{"formula": "wurtzite ZnO", "sg": "P6₃mc", "case": "point defect Cu_Zn, q = +1, spin state 2S = 2", "xc": "DFT-HSE06", "remark": "its small supercell probably lowers the symmetry; from a small supercell, whose images affect the defect strongly", "on-site force constant of Cu (softest direction) [eV/Å²]": 10.9, "on-site force constant of Cu (intermediate direction) [eV/Å²]": 12.2, "on-site force constant of Cu (stiffest direction) [eV/Å²]": 15.8}